Calculated properties

CCHCH(O)CHCHCH ring adsorbed on Ir(211) by r2SCAN+rVV10//rev-vdW-DF2 (remark: the same calculation in rev-vdW-DF2 missed its lab check) -> E_f [H2O(g)/CH4(g)/H2(g) reference] 6.21 eV